Simulation summary

r2SCAN+rVV10 with HSE06 band edges predicts that Hᵢ in monoclinic ordered WSe₀.₅S₁.₅ (Pm) (at the chemical potential limit most favorable to the defect) has a formation energy (EF = Eg/2) of 2.07 eV.
r2SCAN with HSE06 band edges gives Br_Se in fischesserite Ag₃AuSe₂ (at the chemical potential limit most favorable to the defect) a formation energy (EF = Eg/2) of 0.91 eV.
r2SCAN+rVV10 with HSE06 band edges predicts that V_Mg in monoclinic Cu₂MgSiTe₃S (Cm) (at the chemical potential limit most favorable to the defect) (remark: further charges may be stable) has a formation energy (EF = Eg/2) of 0.10 eV.
r2SCAN with HSE06 band edges predicts that P_N in hexagonal molybdenum dinitride (P6₃/mmc) (Δμ from equilibrium with the host's decomposition products) has a formation energy (EF = Eg/2) of 2.76 eV.
r2SCAN with HSE06 band edges gives C_N in tetragonal CaMg₃SiN₄ (I4₁/a) (16f site at (0.05, 0.43, 0.7), most favorable growth conditions for the defect) a formation energy (EF = Eg/2) of 1.57 eV.
r2SCAN with HSE06 band edges gives F_S in orthorhombic YCuS₂ (Pnma) (4c site (0.3, 0.25, 0.26), most favorable growth conditions for this defect) (remark: further charges may be stable) a formation energy (EF = Eg/2) of 1.46 eV.
r2SCAN with HSE06 band edges gives N_Te in wurtzite beryllium telluride (at the chemical potential limit most favorable to the defect) a formation energy (EF = Eg/2) of 1.59 eV.
r2SCAN with HSE06 band edges gives Ge on Zr's site in CaZrGeO5 (P-1) (site 1a at 0 0 0, in the growth that favours it most) (remark: further charges may be stable) a formation energy (EF = Eg/2) of 0.04 eV.
r2SCAN with HSE06 band edges predicts that Oᵢ in orthorhombic zinc tantalate (at the chemical potential limit most favorable to the defect) (remark: further charges may be stable) has a formation energy (EF = Eg/2) of 3.13 eV.
r2SCAN+rVV10 with HSE06 band edges predicts that V_Zn in orthorhombic ordered Hg₀.₂₅Zn₀.₇₅Se (Pmn2₁) (2a site at x = 0, y = 0.83, z = 0.49, growth conditions giving the lowest defect formation energy) has a formation energy (EF = Eg/2) of 1.04 eV.
r2SCAN+rVV10 with HSE06 band edges gives Cu_Hg in orthorhombic CuHg₂AlTe₄ (Pmn2₁) (at the chemical potential limit most favorable to the defect) a formation energy (EF = Eg/2) of -0.04 eV.
r2SCAN with HSE06 band edges predicts that Mg on In's site in Ca3InP3 (Pnma) (in the growth that favours it most) has a formation energy (EF = Eg/2) of 0.02 eV.
r2SCAN+rVV10 with HSE06 band edges gives Br vacancy in C14H14BrNO5 (P21) (in equilibrium with the phases into which the crystal would decompose) (remark: further charges may be stable) a formation energy (EF = Eg/2) of 1.38 eV.
r2SCAN with HSE06 band edges gives Si_C in cubic diberyllium carbide (Fm3̄m) (at the chemical potential limit most favorable to the defect) a formation energy (EF = Eg/2) of 4.78 eV.
r2SCAN with HSE06 band edges predicts that Oᵢ in alumotantite (aluminum orthotantalate) (at the chemical potential limit most favorable to the defect) has a formation energy (EF = Eg/2) of 3.83 eV.
r2SCAN+rVV10 with HSE06 band edges gives V_Cs in orthorhombic CsYCdSe₃ (Cmcm) (at the chemical potential limit most favorable to the defect) (remark: further charges may be stable) a formation energy (EF = Eg/2) of 0.32 eV.
r2SCAN with HSE06 band edges predicts that V_Cu in triclinic Cu₆As₄S₉ (P1) (1a site at x = 0, y = 0, z = 0, growth conditions giving the lowest defect formation energy) has a formation energy (EF = Eg/2) of -0.01 eV.
r2SCAN with HSE06 band edges gives Se_P in filled skutterudite CeFe₄P₁₂ (at the chemical potential limit most favorable to the defect) a formation energy (EF = Eg/2) of 1.34 eV.
r2SCAN with HSE06 band edges gives Al_Be in tetragonal LiBeP (P4/nmm) (at the chemical potential limit most favorable to the defect) a formation energy (EF = Eg/2) of 0.96 eV.
r2SCAN+rVV10 with HSE06 band edges gives Zr_Sc in monoclinic Rb₂YScTe₄ (P2/m) (at the chemical potential limit most favorable to the defect) a formation energy (EF = Eg/2) of 0.03 eV.
r2SCAN+rVV10 with HSE06 band edges gives F_Se in monoclinic dialuminum triselenide (Cc) (4a site at x = 0.14, y = 0.42, z = 0.36, growth conditions giving the lowest defect formation energy) (remark: further charges may be stable) a formation energy (EF = Eg/2) of 1.00 eV.
r2SCAN with HSE06 band edges predicts that N_S in tetragonal AgCd₂AlS₄ (I4̄2m) (at the chemical potential limit most favorable to the defect) has a formation energy (EF = Eg/2) of 3.10 eV.
r2SCAN+rVV10 with HSE06 band edges predicts that Eu_Ca in orthorhombic Sr₂CaP₂ (Ibam) (at the chemical potential limit most favorable to the defect) has a formation energy (EF = Eg/2) of 0.22 eV.
r2SCAN with HSE06 band edges predicts that Mg_In in cubic ordered In₀.₇₅Al₀.₂₅P (P4̄3m) (at the chemical potential limit most favorable to the defect) has a formation energy (EF = Eg/2) of 0.40 eV.
r2SCAN+rVV10 with HSE06 band edges predicts that Li on Sr's site in rock-salt SrTe (Fm-3m) (in the growth that favours it most) (remark: further charges may be stable) has a formation energy (EF = Eg/2) of 0.39 eV.
r2SCAN with HSE06 band edges gives Si_Al in scandium orthoaluminate perovskite (at the chemical potential limit most favorable to the defect) (remark: further charges may be stable) a formation energy (EF = Eg/2) of 0.11 eV.
r2SCAN+rVV10 with HSE06 band edges gives Mg_Zn in rhombohedral ordered Mg₀.₈Zn₀.₂Se (R3m) (at the chemical potential limit most favorable to the defect) a formation energy (EF = Eg/2) of -0.09 eV.
r2SCAN with HSE06 band edges predicts that Sb_Si in diamond cubic elemental silicon (at the chemical potential limit most favorable to the defect) (remark: further charges may be stable) has a formation energy (EF = Eg/2) of 0.69 eV.
r2SCAN+rVV10 with HSE06 band edges predicts that interstitial Se in Al4SnSe7 (Pc) (in the growth that favours it most) has a formation energy (EF = Eg/2) of 1.48 eV.
r2SCAN with HSE06 band edges predicts that V_O in Ca₃In₂Si₃O₁₂ garnet (at the chemical potential limit most favorable to the defect) (remark: further charges may be stable) has a formation energy (EF = Eg/2) of 1.66 eV.
r2SCAN with HSE06 band edges predicts that Y on Ga's site in Y3GaS6 (Cmc21) (in the growth that favours it most) has a formation energy (EF = Eg/2) of 1.43 eV.
r2SCAN with HSE06 band edges predicts that Oᵢ in minrecordite CaZn(CO₃)₂ (at the chemical potential limit most favorable to the defect) has a formation energy (EF = Eg/2) of 2.48 eV.